1. Pt-Sn compound PtSn2 [Pnnm, no. 58]: OFR2 electronic density of states near the Fermi level (within about 0.2 eV) 0.496 states/eV per atom